DFT results

Compound & Space group & System & Method & Remark & Mean outward displacement of first-shell atoms from the defect site [Å] & Maximum host-atom displacement Δr$_{max}$ [Å] \\
\hline
Al1 C4 Ta1 Ti6 & P-6m2 & neutral C-site vacancy (site 2 of 2), 48-atom cell & DFT (r2SCAN) & - & 0.072 & 0.087 \\
In3 N7 Sc4 & Immm & neutral Sc-site vacancy (site 2 of 2), 28-atom cell & DFT (r2SCAN) & - & 0.150 & 0.162 \\
Ag1 Pt12 Zn3 & P4/mmm & neutral Ag on the Pt site (site 3 of 5), 32-atom cell & DFT (r2SCAN) & - & 0.011 & 0.048 \\
Zn5S3Te2 & Cm & neutral Te vacancy (site 2 of 2), 30-atom cell & hybrid DFT (HSE06) & - & -0.298 & 0.637 \\
Bi1 O6 Ru2 Sc1 & R3 & neutral Ru-site vacancy (site 1 of 2), 30-atom cell & DFT (r2SCAN) & - & 0.137 & 1.529 \\
O5 Y2 Zr1 & C2/c & neutral Y-site vacancy, 32-atom cell & hybrid DFT (HSE06) & - & 0.315 & 0.889 \\
Au2 Sn3 & P6$_{3}$/mmc & neutral Au-site vacancy, 40-atom cell & DFT (r2SCAN) & - & -0.156 & 0.270 \\
W11Mo5 & Pm & neutral W vacancy (site 3 of 8), 32-atom cell & DFT (r2SCAN) & - & -0.022 & 0.028 \\
CsH4MnO2F4 & C2/c & neutral H vacancy (site 2 of 2), 24-atom cell & DFT-PBEsol & - & 0.232 & 0.431 \\
Cr1 In2 Se4 & Imma & neutral In on the Cr site, 28-atom cell & DFT (r2SCAN) & - & 0.130 & 0.144 \\
Ge2Si & Pmm2 & neutral Si vacancy (site 3 of 4), 48-atom cell & DFT (r2SCAN) & - & -0.194 & 0.293 \\
C2 Hf1 N1 Ti2 & I4mm & neutral C-site vacancy (next to 4 Hf and 2 Ti), 30-atom cell & DFT (r2SCAN) & - & 0.069 & 0.151 \\
Al1 Ga7 N6 P2 & Pm & neutral Al on the Ga site (site 5 of 5), 32-atom cell & DFT (r2SCAN) & - & -0.045 & 0.051 \\
In1 Mg1 Rh2 & P4/mmm & neutral In on the Rh site, 32-atom cell & DFT (r2SCAN) & - & 0.131 & 0.131 \\
Cr1 Mn3 Mo2 & R-3m & neutral Mn on the Mo site, 24-atom cell & DFT (r2SCAN) & doubtful & -0.010 & 0.081 \\
Co3 Fe4 Mn1 & R-3m & neutral Co-site vacancy, 32-atom cell & DFT (r2SCAN) & - & -0.081 & 0.122 \\